Computed values

optB88-vdW on rev-vdW-DF2 geometries run on adsorbate-free Cu(111) surface, ordered monolayer of the phosphonic acid C10H6F17O3P (R-PO(OH)2 → RPO3* + H2, R = 1H,1H,2H,2H-perfluorodecyl), 3.04 molecules per nm², 1 per cell (remark: not checked against measurements; noisy by about 0.05 eV) finished: Φ_bare = 5.06 eV
optB88-vdW on rev-vdW-DF2 geometries run on bare Au(111), ordered monolayer of the phosphonic acid C12H27O3P (R-PO(OH)2 → RPO3* + H2, R = dodecyl), 4.58 molecules per nm², 1 per cell (remark: not checked against measurements; noisy by about 0.05 eV; without the herringbone reconstruction) finished: Φ_bare = 5.46 eV